{"compound": "ordered Mg0.25Cd0.75S0.75Se0.25", "space_group": "Pm", "method": "DFT-PBEsol", "bulk modulus [GPa]": 57}
{"compound": "Ti2NbSiC4", "space_group": "P3m1", "method": "MACE-MPA-0 (machine-learned potential)", "bulk modulus [GPa]": 153}
{"compound": "AuFe4Nb", "space_group": "F-43m", "method": "MACE-MPA-0 (machine-learned potential)", "bulk modulus [GPa]": 179}
{"compound": "TaMoCo2", "space_group": "Cmmm", "method": "DFT-PBEsol", "bulk modulus [GPa]": 262}
{"compound": "Hf3BN", "space_group": "R3m", "method": "DFT-PBEsol", "bulk modulus [GPa]": 159}
{"compound": "LaRh2B2N", "space_group": "I4/mmm", "method": "DFT-PBEsol", "bulk modulus [GPa]": 217}
{"compound": "GaCuPtIr", "space_group": "F-43m", "method": "PET-OMAD-S (machine-learned potential)", "bulk modulus [GPa]": 211}
{"compound": "Al2HfN2", "space_group": "R-3m", "method": "rVV10", "bulk modulus [GPa]": 172}